- zinc(II) selenide, substitutional Pb on the Zn site (Pb_{Zn}), ground-state configuration in each charge state: DFT-HSE06 (remark: not checked against measurements) double donor level (+2/+1) above Ev 0.42 eV, d(ET − EV)/dp, +2/+1 level -2 meV/GPa, pressure derivative of the (+2/+1) level depth below the conduction-band minimum 74 meV/GPa
- silicon carbide (P6_3mc, no. 186), Be_Si at the C-core 90° Shockley partial in the basal plane, 4H polytype, Burgers vector 1/3⟨1-100⟩, line along ⟨11-20⟩, glide plane (0001), core structure: glide set, with the double-period reconstruction, one defect per 12.3 Å of line: DFT-r2SCAN nearest-neighbour distance of Be in the bulk, charge state -2 1.90 Å, Löwdin atomic charge on Be in the bulk (q = -2) 1.51 e
- amorphous Ta2O5 with an areal OH density of 4.7 groups/nm², reaction O-H* + O-AlMe(OiPr)* → (O)2Al(OiPr)* + CH4 (later ligand exchange; following O-H* + AlMe2(OiPr) → O-AlMe(OiPr)* + CH4; the grafted Al is bonded to one O and one OH of the surface), 1.27 nm² supercell: ωB97M-V//r2SCAN+rVV10 (remark: not checked against measurements; may be largely strain; one patch of a glass that a learned potential made) energy change of reaction, final state = separated products -0.32 eV, reaction energy with products still adsorbed -0.52 eV, energy required to desorb the gaseous product 0.20 eV
- gaseous W(OH)2, name: dihydroxotungsten: G0W0@ωB97X-D3(BJ)//ωB97X-D3(BJ) (remark: not checked against measurements; a ground state's spin is unsure) ionization energy of occupied level 7, counted from the highest, degenerate levels grouped 19.5 eV, ionization energy of occupied level 8, counted from the highest, degenerate levels grouped 30.7 eV, ionization energy of occupied level 9, counted from the highest, degenerate levels grouped 31.4 eV
- monoclinic hafnium dioxide, Al-Cu pair (Al_{Hf}–Cu_{i}), ground-state configuration in each charge state: DD-r2SCAN (remark: not checked against measurements) lowest principal elastic dipole moment at charge 0 (positive sign: defect expands the lattice) -7.0 eV, second-largest principal component of the elastic dipole tensor for charge state 0 (positive if the defect expands the lattice) 1.7 eV, highest principal component of the elastic dipole tensor, P_max (charge state 0, positive for expansion of the host) 6.6 eV
- ruthenium metal (P6_3/mmc, no. 194), cleavage along a (0001) plane doped with Au at Ru sites, Au coverage 3.95 atoms nm⁻² or 1 per 4 primitive 1×1 cells, no net cell charge, cleavage through a 2.13 Å interlayer gap, Au on the relaxed free surface after separation: DFT-r2SCAN work function (of the face with Au) 5.09 eV
- Pd adatom on Ti(0001): DFT-PBEsol (remark: the same calculation in r2SCAN+rVV10 missed its lab check on metal adatoms; the program warned about an electronic state) Eb of the adatom relative to the free atom (negative = bound) -5.434 eV
- step in which adsorbed MoO2I2 and adsorbed H react to give adsorbed MoO2I and adsorbed HI on Mo(111): harmonic transition-state theory on optB88-vdW//rev-vdW-DF2 (remark: the same calculation in rev-vdW-DF2 missed its lab check on barriers; a bond is so stretched that an adsorbate may be little more than its pieces; no saddle, and the path may rise further) log₁₀(k1/s⁻¹), forward step, per site with θ = 1 for each adsorbed reactant, T = 200 °C -11.3, log₁₀(k1/s⁻¹), forward step, per site with θ = 1 for each adsorbed reactant, T = 300 °C -6.9, log₁₀(k1/s⁻¹), forward step, per site with θ = 1 for each adsorbed reactant, T = 400 °C -3.8
- amorphous In-Ga-Zn oxide (In:Ga:Zn = 3:2:1), O atom (neighbours Ga at 1.88 Å (which has 4 O), Ga at 2.01 Å (5 O), In at 2.13 Å (5 O), In at 2.48 Å (5 O); 3.34 Å from the defect) at an O vacancy holding one H (charge +1; as H on metal; the missing O was bonded to 1 In, 1 Ga and 2 Zn; nearest metals In at 2.0 Å, Zn at 2.1 Å, Zn at 2.3 Å, Ga at 2.5 Å and In at 3.6 Å): LAK ΔSCF on r2SCAN geometries (remark: not checked against measurements; a learned potential made the glass; includes a lasting rearrangement of the glass; without the cell's charged background, about 0.2 eV higher per unit of positive charge) O 1s core-level binding energy shift relative to the O average in the defect-free film 0.92 eV
- pristine GaAs(110) surface with −3.0% strain applied in the surface plane, neutral In atom on Ga's site, 1.27 nm² supercell: r2SCAN+rVV10 Bader atomic charge of In in layer 1 0.75 e, Bader partial charge on indium in the 2nd atomic layer 0.78 e, Bader atomic charge of In in layer 3 0.81 e, indium Bader charge, fourth atomic layer 0.82 e, Bader charge of the In atom in the sixth atomic layer 0.82 e
- reaction Ti(N(CH3)2)2Cl2* → Ti(N(CH3)2)2Cl* + Cl* on Si-terminated C54-TiSi2(111) precovered with 3.7 N(CH3)2 per nm², supercell area of 1.36 nm²: harmonic transition-state theory on rev-vdW-DF2 (remark: this method missed its lab check on clean surfaces' barriers; the saddle has no imaginary mode on a rigid slab; the surface itself rearranges; the layer rearranges into a higher form than its reference, and a lower one may exist; may be too fast, as any rise to the separated fragments isn't counted) log₁₀ of the forward rate constant kf (s⁻¹) at 200 °C -9.6, log₁₀ of the forward rate constant kf (s⁻¹) at 300 °C -6.1, log₁₀ of the forward rate constant kf (s⁻¹) at 400 °C -3.7, log₁₀ of the reaction probability per gas-surface collision at 300 °C, without blocking by the layer -19.8
- vapor-phase exchange reaction of IrCl(CO)3 with SiH3N(CH3)2 yielding Ir(N(CH3)2)(CO)3 and SiH3Cl: ωB97M-V//ωB97X-D3(BJ) (remark: not checked against measurements) ΔH of reaction at 298 K 61.5 kJ/mol, molar Gibbs energy change on reaction at 100 °C and a pressure of 1 bar 69.7 kJ/mol, molar Gibbs energy change on reaction at 200 °C and a pressure of 1 bar 72.0 kJ/mol, molar Gibbs energy change on reaction at 300 °C and a pressure of 1 bar 74.4 kJ/mol, molar Gibbs energy change on reaction at 400 °C and a pressure of 1 bar 76.8 kJ/mol
- silicon (space group Fd-3m) substitutionally doped with beryllium to 7.7×10²⁰ atoms/cm³ (1.56 atomic percent), periodically doped with neutral impurities, r2SCAN cell parameters from before doping, excluding SOC: DFT-r2SCAN (remark: not checked against measurements) Fermi level position below the valence band maximum 0.350 eV, E_CBM − EF 1.018 eV
- the reaction Al(CH3CH(CH2)CH3)(EtCp)* → Al(CH3CH(CH2)CH3)* + (EtCp)* on Al-terminated NiAl(100): harmonic transition-state theory on r2SCAN+rVV10//rev-vdW-DF2 (remark: the same calculation in rev-vdW-DF2 missed its lab check on barriers; no saddle, as the path falls straight to the products) log₁₀(k_−1/s⁻¹), reverse step, per site with θ = 1 for each reacting adsorbate, T = 300 °C 1.3
- PtAl2 (Fm-3m), free-standing 2.29 nm thick (110) film, 11 atomic layers, 300 K, current along [1-10]: PBEsol + non-self-consistent spin-orbit coupling on rescaled r2SCAN geometries (remark: not checked against measurements) G_ball/W (ΔEF = -0.2 eV) 18.3 G₀/nm, G_ball/W (ΔEF = -0.1 eV) 18.3 G₀/nm, G_ball/W (ΔEF = +0.1 eV) 18.9 G₀/nm, G_ball/W (ΔEF = +0.2 eV) 18.6 G₀/nm
- diffusion of the Si self-interstitial along the coincidence interface of tetragonal MoSi2(110) with β-Si3N4(0001), 3:1 heterointerface supercell, azimuthal angle 29.9°, misfit strain of 3.1% and 2.8% accommodated in Si3N4: DFT-PBEsol (remark: the same calculation in r2SCAN missed its lab check; an idealized interface; may depend on the cell's width) migration barrier in the easiest direction minus the bulk's, plus the segregation energy -4.23 eV
- N interstitial near the amorphous Al2O3/amorphous InGa3Zn2O8 interface, 0.7 Å into the amorphous InGa3Zn2O8 from interface 2, bonded to 1 In + 2 O at charge +3, bonded to 1 Ga + 1 O + 2 Zn at charge -1, Fermi level at the VBM of amorphous InGa3Zn2O8, against N2 molecules: HISS (remark: one site in one model; includes a wider rearrangement of the stack; not converged with the cell's size; not checked against measurements) E_form(q = +3) -4.81 eV
- amorphous InGaZnO4 of low density (4.75 g/cm³), O atom (bonded to 1 In, 1 Ga and 1 Zn; 2.98 Å from the defect) at an O vacancy (charge +2; the missing O was bonded to 2 In and 1 Ga; nearest metals Ga at 2.1 Å, In at 2.3 Å, In at 3.2 Å, In at 3.2 Å and Zn at 4.0 Å): DFT-r2SCAN (remark: not checked against measurements; a learned potential made the glass; includes a lasting rearrangement of the glass; without the cell's charged background, about 0.2 eV higher per unit of positive charge; with the core hole its sign may differ) O 1s binding energy shift in the initial-state approximation, relative to the O mean in the pristine film 0.35 eV, initial-state O 1s core-level binding energy shift relative to the same atom in the defect-free structure 0.38 eV
- conversion of adsorbed Pt(cod) and adsorbed O into adsorbed Pt and adsorbed cyclo[CH(O)CH2CH2CHCHCH2CH2CH] on platinum(111), cod: 1,5-cyclooctadiene: harmonic transition-state theory on optB88-vdW//rev-vdW-DF2 (remark: the same calculation in rev-vdW-DF2 missed its lab check on barriers; the saddle is only one stage's, and another may be higher; DFT didn't follow the whole path) log₁₀(k1/s⁻¹), forward step, per site with θ = 1 for each adsorbed reactant, T = 200 °C -14.8, log₁₀(k1/s⁻¹), forward step, per site with θ = 1 for each adsorbed reactant, T = 300 °C -10.2, log₁₀(k1/s⁻¹), forward step, per site with θ = 1 for each adsorbed reactant, T = 400 °C -6.9, log₁₀(k_−1/s⁻¹), reverse step, per site with θ = 1 for each reacting adsorbate, T = 300 °C 3.0
- gas-phase abstraction Ir(EtCp)(CO)2 + O → Ir(cyclo[C(CHCH3)CHCHCHCH])(CO)2 + OH: transition-state theory with Eckart tunneling on r2SCAN-D4//ωB97X-D3(BJ) (remark: not checked against measurements; overstated, as the saddle lies below the reactants) log10 k at 100 °C (high-pressure limit, k in cm³ molecule⁻¹ s⁻¹) -9.2, log10 k at 200 °C (high-pressure limit, k in cm³ molecule⁻¹ s⁻¹) -9.2, log10 k at 300 °C (high-pressure limit, k in cm³ molecule⁻¹ s⁻¹) -9.2, log10 k at 400 °C (high-pressure limit, k in cm³ molecule⁻¹ s⁻¹) -9.1
- mono-Cl-terminated Si(111), one Cl per top-layer Si, etch step Br2(g) → 2 Br (near the surface, with no covalent bond to it), with none of the surface's bonds parted (the first reaction of Br2 near the Si-Si back bond of (*Si)3SiCl), 1.15 nm² supercell: rev-vdW-DF2//r2SCAN+rVV10 (remark: not checked against measurements; the path was followed in a higher electronic state) reaction energy relative to the separated reactants 1.93 eV
- planar-constrained hexagonal h-GaN with 8.33% of the cations replaced by Mg and 8.33% by Ti, on a wurtzite-phase (0001) template at -2% epitaxial strain, single quasirandom Ga40Mg4Ti4N48 supercell: r2SCAN+rVV10 effective coordination number around N 3.1, mean N bond length 1.834 Å
- additional O atom in a-Mo2C, most favorable site in a single supercell, 2.05, 2.06, 2.10 and 2.11 Å from nearby Mo atoms, zero-point energy not included: PBEsol on rescaled r2SCAN geometries (remark: not checked against measurements; a most stable site has a host atom moved to another place, and a lower one may have been missed; a learned potential made the glass) solution energy E_sol at the lowest-energy site (per atom, referenced to triplet O2 gas) -2.53 eV
- a-In–Ga–Zn–O with cation ratio In:Ga:Zn = 1:4:1, O atom (bonded to 3 Ga at 1.84 to 2.13 Å), undefected host, quenched structure no. 8: LAK on r2SCAN geometries (remark: such values missed their lab check; a learned potential made the glass) ¹⁷O C_Q 5.70 MHz
- planar-constrained hexagonal h-GaN with 37.5% of the cations replaced by Zn and 12.5% by W, σ = 0, single SQS configuration, Ga24Zn18W6N48: HSE06 on r2SCAN+rVV10 geometries (remark: not checked against measurements; an electronic state is unsure) valence-band maximum relative to that of the wurtzite phase, aligned at the anions -0.35 eV, conduction band minimum relative to that of the wurtzite phase, anion-aligned -0.24 eV
- WO(CH3)2Cl2···Al(CH3)2Cl product complex formed by gas-phase ligand exchange between WO(CH3)Cl3 and Al(CH3)3, spin-zero state: ωB97X-D3(BJ) Al–Cl distance (bond formed in the reaction) 2.27 Å, aluminum-chlorine bond order from Mayer analysis for the bond that the reaction forms 0.68
- a free-standing (010) film of 6 cation layers cut from polar orthorhombic (Pca21) Hf0.5Zr0.5O2, polar axis c, Hf and Zr in alternate planes, with 4 H2O taken up on each face per 27 Å² cell: PBEsol on r2SCAN+rVV10 geometries (remark: the same calculation in r2SCAN+rVV10 missed its lab check; the bare film is only metastable) integral adsorption energy per H2O, starting from the uncovered film (negative for exothermic uptake) -1.199 eV
- diffusion of the interstitial N along the coincidence interface of IrAl(110) with O-terminated α-quartz SiO2(0001), 10:6 heterointerface supercell, azimuthal angle 0°, misfit strain of 1.4% and -0.6% accommodated in SiO2: DFT-PBEsol (remark: the same calculation in r2SCAN missed its lab check; an idealized interface) segregation energy relative to the same defect in bulk IrAl (negative = favourable) -3.22 eV
- (-111) surface of monoclinic ZrO2, originally clean, then Cl-substituted (O replaced by 2 Cl, 5.3 per nm²), recoil ejection of ZrCl3 from the surface, ZrCl3 recoiling as a unit along the outward normal, bound to the surface by 3 Zr–Cl bonds, its Zr initially 1.59 Å below the uppermost atom, 1.33 nm² supercell at 0 K: HSE06 on r2SCAN geometries (remark: not checked against measurements) E_removal (neutral ZrCl3 to infinite separation, unrelaxed) 6.03 eV
- Ge(111), each top Ge atom capped by one H, after adsorption of 4.8 H nm⁻², reaction 1/2 H2(g) → H(surface), 1.25 nm² supercell: RPBE//r2SCAN+rVV10 (remark: r2SCAN+rVV10 missed its lab check on metals; a rebuilt layer, which a real surface needn't reach) mean energy of reaction for building up this coverage from zero 0.28 eV, coverage-averaged reaction energy, 3.2 nm⁻² → this coverage 0.18 eV
- ordered Ga0.25Al0.75P (P-43m, no. 215), substitutional Se on the P site (Se_{P}), alloy with an ordered atomic arrangement: DFT-HSE06 (remark: a further charge may be stable; this method missed its lab check) max. stable charge state q 1 e, lowest stable net charge 0.00 e
- gallium(III) nitride, Mg-Mn pair (Mg_{Ga}–Mn_{Ga}), charge 0, spin 3/2, about Cs symmetry, nucleus: Mg with 4 N at 2.02 to 2.12 Å, part of the defect, 3.18 Å from the atom with the most spin: r2SCAN on HSE06 geometries (remark: the isotropic part lacks core polarization) A_iso(²⁵Mg) -0.74 MHz, b(²⁵Mg) = (A∥ − a)/2 -0.14 MHz